compound; space group; method; total magnetic moment per atom [μ_B/atom]
Au3PdMo7V; P2/m, No. 10; r2SCAN; 0.00
NiSn4; I41/amd; r2SCAN; 0.00
ZrSc4N5; I4/m, No. 87; r²SCAN+rVV10; 0.00
Y4C7; P21/c, No. 14; r2SCAN; 0.00
Pt2TlSe3; P-3m1, No. 164; r²SCAN+rVV10; 0.00
Be2Y2O5; P-1, No. 2; PBE0; 0.00
GaPaSe4; P4/nbm; r2SCAN; 0.00
Ti3Cu2CdGa6; P4/mmm; vdW-DF-cx; 0.00